* Rb₄HI₃ (No. 221): PET-OMAD-S (machine-learned potential) (remark: doubtful: the cell and its end members may not have kept one structure) energy of mixing from RbI and RbH in the Fm-3m structure 50.35 meV/atom